Computed values

With r2SCAN meta-GGA, we obtain for tetragonal MnAu2 (I4/mmm, No. 139) a plasma frequency of 6.85 eV, a √⟨v_F²⟩ of 9.63 ×10⁵ m/s, a resistivity–mean free path product (ρλ) of 11.2 ×10⁻¹⁶ Ω m², an ωp,min of 6.76 eV, a max. plasma freq. of 6.90 eV and a product of bulk resistivity and mean free path (ρ0λ) along the optimal axis of 10.9 ×10⁻¹⁶ Ω m².
With r2SCAN meta-GGA, we obtain for monoclinic RbKPbO3 (C2/c, No. 15) a C44 of 11.3 GPa, a C55 of 20.7 GPa, a C66 of 7.9 GPa, a C15 of -13.0 GPa, a C25 of -7.2 GPa and a C35 of -15.6 GPa.